| Crystal | Case | Theory | Remark | Result |
|---|---|---|---|---|
| gas-phase ligand exchange Cu(P(CH3)3)(acac) + BH3 → CuH(P(CH3)3) + BH2OC(CH3)(CHC(CH3)(O)) | acac: acetylacetonate | transition-state theory with Eckart tunneling on ωB97M-V//ωB97X-D3(BJ) | not checked against measurements | log10 of the per-collision reaction probability at 100 °C in the high-pressure limit -6.7; log10 of the per-collision reaction probability at 200 °C in the high-pressure limit -6.4; log10 of the per-collision reaction probability at 300 °C in the high-pressure limit -6.1; log10 of the per-collision reaction probability at 400 °C in the high-pressure limit -5.9 |
| protonolysis reaction WH2(O)F2(g) + H2(g) → WH3(O)F(g) + HF(g) | - | transition-state theory with Eckart tunneling on ωB97M-V//ωB97X-D3(BJ) (ωB97X-V for some structures) | this method missed its lab check on rates | log10 of the per-collision reaction probability at 100 °C in the high-pressure limit -19.2; log10 of the per-collision reaction probability at 200 °C in the high-pressure limit -15.9; log10 of the per-collision reaction probability at 300 °C in the high-pressure limit -13.7; log10 of the per-collision reaction probability at 400 °C in the high-pressure limit -12.2 |
| addition reaction RuO4 + GeH4 → RuO2(GeH3O)(OH) in the gas phase | - | transition-state theory with Eckart tunneling on ωB97M-V//ωB97X-D3(BJ) | not checked against measurements; may be far slower at low pressure | log10 of the per-collision reaction probability at 100 °C in the high-pressure limit -7.2; log10 of the per-collision reaction probability at 200 °C in the high-pressure limit -6.3; log10 of the per-collision reaction probability at 300 °C in the high-pressure limit -5.7; log10 of the per-collision reaction probability at 400 °C in the high-pressure limit -5.2 |
| Mo(CH3)3Cl2 + Al(CH3)3 → Mo(CH3)4Cl + Al(CH3)2Cl (gas-phase ligand exchange) | - | transition-state theory with Eckart tunneling on ωB97M-V//ωB97X-D3(BJ) | not checked against measurements; a lower saddle may exist; overstated, as the saddle lies below the reactants | log10 of the per-collision reaction probability at 100 °C in the high-pressure limit -5.0; log10 of the per-collision reaction probability at 200 °C in the high-pressure limit -5.1; log10 of the per-collision reaction probability at 300 °C in the high-pressure limit -5.2; log10 of the per-collision reaction probability at 400 °C in the high-pressure limit -5.2 |
| gas-phase abstraction reaction of Si(OCH3)4 with NH2 to give Si(OCH2)(OCH3)3 and NH3 | - | transition-state theory with Eckart tunneling on ωB97M-V//ωB97X-D3(BJ) | - | log10 of the per-collision reaction probability at 100 °C in the high-pressure limit -7.0; log10 of the per-collision reaction probability at 200 °C in the high-pressure limit -6.5; log10 of the per-collision reaction probability at 300 °C in the high-pressure limit -6.1; log10 of the per-collision reaction probability at 400 °C in the high-pressure limit -5.7 |
| gas-phase reaction RuCp2 + Si(NH2)4 → Ru(NH2)Cp + Si(NH2)3(cyclo[CHCHCHCHCH]) | second reactant: a molecular model of an amino group; surface modeled: silicon nitride | transition-state theory with Eckart tunneling on ωB97M-V//ωB97X-D3(BJ) | not checked against measurements; in ωB97M-V at 300 °C it's limited by the products' separation, so only an upper bound; a second search found a slower path, over a saddle | log10 of the per-collision reaction probability at 200 °C in the high-pressure limit -34.6; log10 of the per-collision reaction probability at 300 °C in the high-pressure limit -28.1; log10 of the per-collision reaction probability at 400 °C in the high-pressure limit -24.4 |
| gas-phase oxygen transfer Rh(EtCp) + N2O → RhO(EtCp) + N2 | - | transition-state theory with Eckart tunneling on ωB97M-V//ωB97X-D3(BJ) | this method missed its lab check on rates; needs a change of spin, so may be far slower; overstated, as the saddle lies below the reactants; a far lower saddle may exist | base-10 logarithm of the probability of reaction per collision on the triplet surface at 100 °C in the high-pressure limit -0.1; base-10 logarithm of the probability of reaction per collision on the triplet surface at 200 °C in the high-pressure limit -0.6; base-10 logarithm of the probability of reaction per collision on the triplet surface at 300 °C in the high-pressure limit -1.2; base-10 logarithm of the probability of reaction per collision on the triplet surface at 400 °C in the high-pressure limit -1.7 |
| the gas-phase protolysis SiF4 + (CH3)2NNH2 → SiF3NHN(CH3)2 + HF | - | transition-state theory with Eckart tunneling on ωB97M-V//ωB97X-D3(BJ) | this method missed its lab check on rates | log10 of the per-collision reaction probability at 100 °C in the high-pressure limit -19.2; log10 of the per-collision reaction probability at 200 °C in the high-pressure limit -16.3; log10 of the per-collision reaction probability at 300 °C in the high-pressure limit -14.3; log10 of the per-collision reaction probability at 400 °C in the high-pressure limit -13.0 |
| gas-phase protolysis WH2Cp2 + CH3CH(CH3)OH → WH(CH3CH(CH3)O)Cp2 + H2 | - | transition-state theory with Eckart tunneling on ωB97M-V//ωB97X-D3(BJ) | this method missed its lab check on rates | log10 of the per-collision reaction probability at 100 °C in the high-pressure limit -37.7; log10 of the per-collision reaction probability at 200 °C in the high-pressure limit -31.1; log10 of the per-collision reaction probability at 300 °C in the high-pressure limit -26.7; log10 of the per-collision reaction probability at 400 °C in the high-pressure limit -23.6 |
| protonolysis reaction WCl4I(g) + HI(g) → WCl3I2(g) + HCl(g) | - | transition-state theory with Eckart tunneling on ωB97M-V//ωB97X-D3(BJ) | this method missed its lab check on rates; strong spin-orbit coupling is left out | log10 of the per-collision reaction probability at 100 °C in the high-pressure limit -8.1; log10 of the per-collision reaction probability at 200 °C in the high-pressure limit -7.3; log10 of the per-collision reaction probability at 300 °C in the high-pressure limit -6.7; log10 of the per-collision reaction probability at 400 °C in the high-pressure limit -6.3 |
| protonolysis reaction SiBr4(g) + PH3(g) → PH2SiBr3(g) + HBr(g) | - | transition-state theory with Eckart tunneling on ωB97M-V//ωB97X-D3(BJ) | this method missed its lab check on rates | log10 of the per-collision reaction probability at 100 °C in the high-pressure limit -25.7; log10 of the per-collision reaction probability at 200 °C in the high-pressure limit -21.2; log10 of the per-collision reaction probability at 300 °C in the high-pressure limit -18.2; log10 of the per-collision reaction probability at 400 °C in the high-pressure limit -16.0 |
| the gas-phase ligand exchange Si(CH3)2(OCH3)2 + Al(CH3)3 → Si(CH3)3(OCH3) + Al(CH3O)(CH3)2 | - | transition-state theory with Eckart tunneling on ωB97M-V//ωB97X-D3(BJ) | not checked against measurements | log10 of the per-collision reaction probability at 100 °C in the high-pressure limit -13.2; log10 of the per-collision reaction probability at 200 °C in the high-pressure limit -12.0; log10 of the per-collision reaction probability at 300 °C in the high-pressure limit -11.1; log10 of the per-collision reaction probability at 400 °C in the high-pressure limit -10.5 |
| gas-phase oxidative addition CuCp + H2O → CuHCp(OH) | - | transition-state theory with Eckart tunneling on ωB97M-V//ωB97X-D3(BJ) | this method missed its lab check on rates; may be far slower at low pressure | log10 of the per-collision reaction probability at 100 °C in the high-pressure limit -17.0; log10 of the per-collision reaction probability at 200 °C in the high-pressure limit -14.1; log10 of the per-collision reaction probability at 300 °C in the high-pressure limit -12.2; log10 of the per-collision reaction probability at 400 °C in the high-pressure limit -10.8 |
| oxygen-transfer redox reaction Co(CH2CHCH2)(CO)2(g) + N2O(g) → CoO(CH2CHCH2)(CO)2(g) + N2(g) | - | transition-state theory with Eckart tunneling on ωB97M-V//ωB97X-D3(BJ) | this method missed its lab check on rates; needs a change of spin, so may be far slower; another path, which needs no crossing of spins, may set the rate; a far lower saddle may exist | base-10 logarithm of the probability of reaction per collision on the triplet surface at 100 °C in the high-pressure limit -15.8; base-10 logarithm of the probability of reaction per collision on the triplet surface at 200 °C in the high-pressure limit -13.2; base-10 logarithm of the probability of reaction per collision on the triplet surface at 300 °C in the high-pressure limit -11.4; base-10 logarithm of the probability of reaction per collision on the triplet surface at 400 °C in the high-pressure limit -10.1 |
| Nb(CH3)3Cl2 + BH3 → NbH(CH3)2Cl2 + BH2CH3 (gas-phase ligand exchange) | - | transition-state theory with Eckart tunneling on ωB97M-V//ωB97X-D3(BJ) | not checked against measurements; part of the path wasn't followed, so the barrier may be higher | log10 of the per-collision reaction probability at 100 °C in the high-pressure limit -7.2; log10 of the per-collision reaction probability at 200 °C in the high-pressure limit -6.4; log10 of the per-collision reaction probability at 300 °C in the high-pressure limit -5.9; log10 of the per-collision reaction probability at 400 °C in the high-pressure limit -5.5 |
| the gas-phase silylation Ru(Me-amd)2(CO)2 + SiH2Cl2 → Ru(Me-amd)(SiHCl2)(CO)2 + HMe-amd | HMe-amd: N,N'-dimethylacetamidine, Me-amd: N,N'-dimethylacetamidinate | transition-state theory with Eckart tunneling on ωB97M-V//ωB97X-D3(BJ) | not checked against measurements; part of the path wasn't followed, so the barrier may be higher | log10 of the per-collision reaction probability at 100 °C in the high-pressure limit -14.2; log10 of the per-collision reaction probability at 200 °C in the high-pressure limit -12.7; log10 of the per-collision reaction probability at 300 °C in the high-pressure limit -11.7; log10 of the per-collision reaction probability at 400 °C in the high-pressure limit -11.0 |
| gas-phase ligand exchange CpRu(CO)2Et + TiCl4 → CpRu(CO)2Cl + Ti(C2H5)Cl3 | - | transition-state theory with Eckart tunneling on ωB97M-V//ωB97X-D3(BJ) | not checked against measurements | log10 of the per-collision reaction probability at 100 °C in the high-pressure limit -22.5; log10 of the per-collision reaction probability at 200 °C in the high-pressure limit -19.0; log10 of the per-collision reaction probability at 300 °C in the high-pressure limit -16.7; log10 of the per-collision reaction probability at 400 °C in the high-pressure limit -15.1 |
| gas-phase ligand exchange MoH2Cp2 + Al(N(CH3)2)3 → MoH(N(CH3)2)Cp2 + AlH(N(CH3)2)2 | - | transition-state theory with Eckart tunneling on ωB97M-V//ωB97X-D3(BJ) | not checked against measurements | log10 of the per-collision reaction probability at 100 °C in the high-pressure limit -21.6; log10 of the per-collision reaction probability at 200 °C in the high-pressure limit -18.6; log10 of the per-collision reaction probability at 300 °C in the high-pressure limit -16.6; log10 of the per-collision reaction probability at 400 °C in the high-pressure limit -15.2 |
| ReF6 + SiH2Cl2 → ReHF5 + SiHCl2F (gas-phase ligand exchange) | - | transition-state theory with Eckart tunneling on ωB97M-V//ωB97X-D3(BJ) | not checked against measurements; strong spin-orbit coupling is left out | log10 of the per-collision reaction probability at 100 °C in the high-pressure limit -16.6; log10 of the per-collision reaction probability at 200 °C in the high-pressure limit -14.2; log10 of the per-collision reaction probability at 300 °C in the high-pressure limit -12.7; log10 of the per-collision reaction probability at 400 °C in the high-pressure limit -11.6 |
| the gas-phase protolysis ReCl5 + CH3OH → Re(CH3O)Cl4 + HCl | - | transition-state theory with Eckart tunneling on ωB97M-V//ωB97X-D3(BJ) | this method missed its lab check on rates; strong spin-orbit coupling is left out | log10 of the per-collision reaction probability at 100 °C in the high-pressure limit -5.0; log10 of the per-collision reaction probability at 200 °C in the high-pressure limit -5.0; log10 of the per-collision reaction probability at 300 °C in the high-pressure limit -4.9; log10 of the per-collision reaction probability at 400 °C in the high-pressure limit -4.9 |
| Ir(acac)(CO)2(g) + HBr(g) → IrBr(CO)2(g) + Hacac(g) | Hacac: acetylacetone (enol), acac: acetylacetonate | transition-state theory with Eckart tunneling on ωB97M-V//ωB97X-D3(BJ) | this method missed its lab check on rates | log10 of the per-collision reaction probability at 100 °C in the high-pressure limit -12.3; log10 of the per-collision reaction probability at 200 °C in the high-pressure limit -10.6; log10 of the per-collision reaction probability at 300 °C in the high-pressure limit -9.5; log10 of the per-collision reaction probability at 400 °C in the high-pressure limit -8.7 |
| the gas-phase oxidative addition Rh(hfac)(CO) + CH3OH → RhH(CH3O)(hfac)(CO) | hfac: hexafluoroacetylacetonate | transition-state theory with Eckart tunneling on ωB97M-V//ωB97X-D3(BJ) | this method missed its lab check on rates; may be far slower at low pressure | log10 of the per-collision reaction probability at 100 °C in the high-pressure limit -7.9; log10 of the per-collision reaction probability at 200 °C in the high-pressure limit -7.5; log10 of the per-collision reaction probability at 300 °C in the high-pressure limit -7.1; log10 of the per-collision reaction probability at 400 °C in the high-pressure limit -6.9 |
| gas-phase oxidative addition Ir(hfac)(CO)2 + SiH4 → IrH(SiH3)(hfac)(CO)2 | hfac: hexafluoroacetylacetonate | transition-state theory with Eckart tunneling on ωB97M-V//ωB97X-D3(BJ) | this method missed its lab check on rates; may be far slower at low pressure | log10 of the per-collision reaction probability at 100 °C in the high-pressure limit -11.2; log10 of the per-collision reaction probability at 200 °C in the high-pressure limit -9.7; log10 of the per-collision reaction probability at 300 °C in the high-pressure limit -8.7; log10 of the per-collision reaction probability at 400 °C in the high-pressure limit -7.9 |
| the gas-phase protolysis Pt(MeCp)(CH3)2Cl + HCl → Pt(MeCp)(CH3)Cl2 + CH4 | - | transition-state theory with Eckart tunneling on ωB97M-V//ωB97X-D3(BJ) | this method missed its lab check on rates | log10 of the per-collision reaction probability at 100 °C in the high-pressure limit -22.4; log10 of the per-collision reaction probability at 200 °C in the high-pressure limit -18.6; log10 of the per-collision reaction probability at 300 °C in the high-pressure limit -16.2; log10 of the per-collision reaction probability at 400 °C in the high-pressure limit -14.4 |
| the gas-phase protolysis Ti(CH3O)3F + CH3OH → Ti(CH3O)4 + HF | - | transition-state theory with Eckart tunneling on ωB97M-V//ωB97X-D3(BJ) | this method missed its lab check on rates | log10 of the per-collision reaction probability at 100 °C in the high-pressure limit -8.5; log10 of the per-collision reaction probability at 200 °C in the high-pressure limit -7.8; log10 of the per-collision reaction probability at 300 °C in the high-pressure limit -7.4; log10 of the per-collision reaction probability at 400 °C in the high-pressure limit -7.1 |
| the gas-phase abstraction Pt(CH3)2(cod) + NH2 → Pt(cyclo[CH2CH2CHCHCH2CHCHCH])(CH3)2 + NH3 | cod: 1,5-cyclooctadiene | transition-state theory with Eckart tunneling on ωB97M-V//ωB97X-D3(BJ) | not checked against measurements | log10 of the per-collision reaction probability at 100 °C in the high-pressure limit -6.0; log10 of the per-collision reaction probability at 200 °C in the high-pressure limit -5.6; log10 of the per-collision reaction probability at 300 °C in the high-pressure limit -5.3; log10 of the per-collision reaction probability at 400 °C in the high-pressure limit -5.1 |
| the gas-phase silylation MoCl4 + Si2Cl6 → Mo(SiCl3)Cl3 + SiCl4 | - | transition-state theory with Eckart tunneling on ωB97M-V//ωB97X-D3(BJ) | not checked against measurements | log10 of the per-collision reaction probability at 100 °C in the high-pressure limit -31.4; log10 of the per-collision reaction probability at 200 °C in the high-pressure limit -26.0; log10 of the per-collision reaction probability at 300 °C in the high-pressure limit -22.5; log10 of the per-collision reaction probability at 400 °C in the high-pressure limit -20.0 |
| gas-phase reaction of Pt(CH2CHCH2)2 with CH4 giving the oxidative-addition product PtH(CH2CHCH2)2(CH3) | - | transition-state theory with Eckart tunneling on ωB97M-V//ωB97X-D3(BJ) | this method missed its lab check on rates; may be far slower at low pressure | log10 of the per-collision reaction probability at 100 °C in the high-pressure limit -28.8; log10 of the per-collision reaction probability at 200 °C in the high-pressure limit -23.5; log10 of the per-collision reaction probability at 300 °C in the high-pressure limit -19.9; log10 of the per-collision reaction probability at 400 °C in the high-pressure limit -17.4 |
| the gas-phase silylation Rh(Me-amd)(CO)2 + Si2H6 → Rh(SiH3)(CO)2 + SiH3N(C(CH3)(NCH3))(CH3) | Me-amd: N,N'-dimethylacetamidinate | transition-state theory with Eckart tunneling on ωB97M-V//ωB97X-D3(BJ) | not checked against measurements; another path may be far faster | log10 of the per-collision reaction probability at 100 °C in the high-pressure limit -11.8; log10 of the per-collision reaction probability at 200 °C in the high-pressure limit -10.5; log10 of the per-collision reaction probability at 300 °C in the high-pressure limit -9.7; log10 of the per-collision reaction probability at 400 °C in the high-pressure limit -9.0 |
| abstraction reaction CuCl(g) + GeH3(g) → Cu(g) + GeH3Cl(g) | - | transition-state theory with Eckart tunneling on ωB97M-V//ωB97X-D3(BJ) | not checked against measurements; overstated, as the saddle lies below the reactants | log10 of the per-collision reaction probability at 100 °C in the high-pressure limit -0.3; log10 of the per-collision reaction probability at 200 °C in the high-pressure limit -0.8; log10 of the per-collision reaction probability at 300 °C in the high-pressure limit -1.2; log10 of the per-collision reaction probability at 400 °C in the high-pressure limit -1.5 |
| gas-phase protolysis Hf(N(CH3)2)3Cp + HI → Hf(N(CH3)2)3I + CpH | - | transition-state theory with Eckart tunneling on ωB97M-V//ωB97X-D3(BJ) | this method missed its lab check on rates; a far lower saddle may exist | log10 of the per-collision reaction probability at 100 °C in the high-pressure limit -21.0; log10 of the per-collision reaction probability at 200 °C in the high-pressure limit -17.5; log10 of the per-collision reaction probability at 300 °C in the high-pressure limit -15.2; log10 of the per-collision reaction probability at 400 °C in the high-pressure limit -13.7 |
| protonolysis reaction TaH3(CH3O)2(g) + H2(g) → TaH4(CH3O)(g) + CH3OH(g) | - | transition-state theory with Eckart tunneling on ωB97M-V//ωB97X-D3(BJ) | this method missed its lab check on rates | log10 of the per-collision reaction probability at 100 °C in the high-pressure limit -26.3; log10 of the per-collision reaction probability at 200 °C in the high-pressure limit -20.3; log10 of the per-collision reaction probability at 300 °C in the high-pressure limit -16.8; log10 of the per-collision reaction probability at 400 °C in the high-pressure limit -14.6 |